{"compound": "Ga7NP2As4", "space_group": "P1", "method": "HSE06", "theoretical largest energy gap near the Fermi level [eV]": 0.932, "theoretical gap between the highest occupied and lowest unoccupied levels [eV]": 0.932}
{"compound": "MgZn2S2Te", "space_group": "P3m1", "system": "neutral Mg monovacancy (V_Mg), 54 atoms per supercell", "method": "PBEsol", "remark": "doubtful", "net magnetic moment of the simulation cell (spin only) [Bohr magnetons]": 0.326, "largest local magnetic moment (spin contribution) [Bohr magnetons]": 0.022}
{"compound": "Au4InP10", "space_group": "R3m", "system": "neutral N in an interstitial position (N_i), 30-atom simulation cell, with respect to the elemental phases", "method": "r²SCAN-L", "remark": "doubtful: it includes the strain energy of another functional's geometry", "formation energy [eV]": 1.47}
{"compound": "Cs2SrSn2Se4", "space_group": "C2/m", "system": "(010) face, t_film = 4.2 Å", "method": "HISS", "remark": "doubtful: the cells may differ in a second way, such as a distortion that only some of them made, so their differences needn't come from the stated change", "theoretical VBM–CBM gap [eV]": 1.91}
{"compound": "RbKSc2S4", "space_group": "P-6m2", "system": "Lu substituting for Sc, 1 in 8", "method": "rev-vdW-DF2", "remark": "doubtful: it includes the strain energy of another functional's geometry", "substitutional energy [eV]": -0.25}
{"compound": "Al3PAsSb", "space_group": "C222", "system": "neutral P on the As site (P_As), 72-atom simulation cell, with respect to the elemental phases", "method": "MS1", "remark": "doubtful: it includes the strain energy of another functional's geometry", "formation energy [eV]": -0.24}
{"compound": "La6In2CO", "space_group": "Fm-3m", "system": "P substituting for C, 1 in 4", "method": "HSE06", "N(E) within ~0.4 eV of E_F [states/eV per atom]": 0.400}
{"compound": "Cd4HgZnTe6", "space_group": "R3", "system": "As-on-Te substitution (As_Te) (next to 4 Cd), substitution level 1/12", "method": "HSE06", "theoretical largest energy gap near the Fermi level [eV]": 1.132, "theoretical gap between the highest occupied and lowest unoccupied levels [eV]": 0.000}
{"compound": "sulphotsumoite (Bi3Te2S)", "system": "Br-on-Te substitution (Br_Te) (6-fold site), substitution level 1/12", "method": "r²SCAN+D3(BJ)", "lattice parameter a [Å]": 4.341, "c [Å]": 23.69, "average bond length at the dopant site (6 nearest neighbors) [Å]": 3.301, "per-atom volume change ΔV/V_0 [%]": 0.409}
{"compound": "AsS2", "system": "neutral As on the S site (As_S) (next to 1 S) in a sheet, 30 atoms per supercell", "method": "HSE06", "remark": "doubtful", "workfunction [eV]": 5.27}
{"compound": "copper aluminum ditelluride", "space_group": "Pm", "system": "sheet, 1-layer", "method": "rVV10", "ionization potential (IP) [eV]": 4.69}
{"compound": "SrV2O5", "space_group": "P2_1/m", "system": "Rb-on-Sr substitution (Rb_Sr), substitution level 1/4", "method": "PBEsol", "remark": "doubtful", "net magnetic moment of the simulation cell (spin only) [Bohr magnetons]": 0.005, "largest local magnetic moment (spin contribution) [Bohr magnetons]": 0.670}
{"compound": "scandium(III) telluride", "space_group": "P-1", "system": "neutral Cu in an interstitial position (Cu_i), Te-rich case, periodic cell with 30 atoms", "method": "PBEsol", "formation energy [eV]": 0.47}
{"compound": "Hf2VS3Se3", "space_group": "Cm", "system": "sheet, thickness of 2 layers", "method": "HSE06+D3(BJ)", "largest local magnetic moment (spin contribution) [Bohr magnetons]": 1.164}
{"compound": "filled skutterudite YFe4P12", "method": "MACE-MPA-0 (machine-learned potential)", "B_0 [GPa]": 178, "measured": "bulk modulus = 144 GPa (filled skutterudite)"}
{"compound": "USeO5", "space_group": "P2_1/m", "system": "P-on-O substitution (P_O) (site 1 of 3), substitution level 1/20", "method": "rVV10", "substitutional energy [eV]": 4.88}